Crystal, Symmetry, Case, Functional, Remark, Fault energy per unit area [mJ/m²]
SiC, F-43m, "intrinsic stacking fault on (111), with 10×10²⁰ free holes per cm³", HSE06 on r²SCAN geometries, not checked against measurements; the cell has little or no gap, -2.7